Computed values

isolated neutral Si–Xe atom pair, lowest-energy state found, with respect to the isolated atoms / scalar-relativistic ωB97M-V (remark: not checked against measurements) / interaction energy (1.2 Å apart): 73.09 eV / interaction energy (1.3 Å apart): 51.81 eV / interaction energy (1.4 Å apart): 36.41 eV / interaction energy (1.5 Å apart): 25.36 eV / interaction energy (1.6 Å apart): 17.55 eV / interaction energy (1.8 Å apart): 8.280 eV
Mo(NH3)(CO)5* dissociation to Mo(NH3)(CO)4* + CO* on β-Mo2N(001) (Mo/N termination) / RPBE//rev-vdW-DF2 (remark: this method puts whole depositions too far uphill) / reaction energy (each species adsorbed separately): -0.92 eV
hybrid organosilica glass (SiCOH) with CH2 substituted for one in four bridging oxygens (simulation cell Si32C16O48H32), reaction Si-C + HF → Si-F + H-C of one molecule with one Si-C bond, one site picked for a low-lying TS, d(Si–C) = 1.86 Å, attacked Si bound to 2 O + 2 C, leaving C to 2 H + 2 Si, ∠Si–C–X = 105°, 106°, 126° / r2SCAN+rVV10 (remark: this method missed its lab check on reaction energies; the glass is a bond-switching model) / free energy of reaction (each gas at 1 bar, 25 °C): -0.92 eV / free energy of reaction (each gas at 1 bar, 400 °C): -0.37 eV / free energy of reaction (each gas at 1 bar, 900 °C): 0.35 eV
alpha-quartz SiO2 in P3221, C on Si's site next to a vacancy of Si, charge -4, C1 symmetry, local vibrational mode: the 2nd highest of 2 / DFT (r2SCAN) (remark: the structure may be metastable in r2SCAN; may lie within the host's longitudinal optical band) / share of the mode's kinetic energy (on the defect's C): 0.48 / share of the mode's kinetic energy (on an O 1.33 Å from the defect's C): 0.20 / share of the mode's kinetic energy (on an O 1.35 Å from the defect's C): 0.04 / angle of the motion from the c axis (for the defect's C): 78 degrees
H/Si(001)-(2×1), reaction H* + H* → H2(g) (recombinative desorption; both atoms leave one Si atom) with both atoms from the first of two neighbouring top atoms that aren't dimerised (SiH-H and SiH-H), in-plane supercell area 2.36 nm² / rev-vdW-DF2//r2SCAN+rVV10 (remark: r2SCAN+rVV10 missed its lab check on barriers) / activation barrier: 1.85 eV / reverse barrier (from the adsorbed products): 0.13 eV
NiAl(110) slab, initially bare, with Br surface coverage of 17.3 atoms per square nanometre, 0.92 nm² slab cell / r2SCAN+rVV10 (remark: a rebuilt layer, which a real surface needn't reach) / mean Bader charge before the modification (lifted surface Al bonded to 4 Br of the added atoms): 1.51 e / mean Bader charge after the modification (lifted surface Al bonded to 4 Br of the added atoms): 2.36 e
wet-etch reaction in which aqueous F⁻ breaks the Si-H bond of a Si(GeH3)F2-H cluster modeling SiGe, 1 M etchant, 3 more waters treated explicitly, associative channel / r2SCAN-D4/SMD//B3LYP-D4 (remark: this method missed its lab check) / Gibbs energy barrier at 25 °C (largest rise from the reactants or any minimum reached first): 66.6 kJ/mol / log10 of the Eyring rate per bond in s⁻¹ (25 °C, 1 mol/L of etchant): 1.1
InGaZnO4 (amorphous, quench rate = 3 K/ps), Zn atom (bonded to 4 O; 2.84 Å from the defect) at an O vacancy holding two H (charge 0; as two H on metals; the missing O was bonded to 1 In, 1 Ga and 1 Zn; nearest metals Zn at 2.1 Å, In at 2.1 Å, Zn at 2.7 Å, Ga at 3.0 Å and Ga at 3.1 Å) / DFT (r2SCAN) (remark: such values missed their lab check; a learned potential made the glass) / quadrupole coupling C_Q of ⁶⁷Zn: 21.7 MHz / field-gradient asymmetry η: 0.61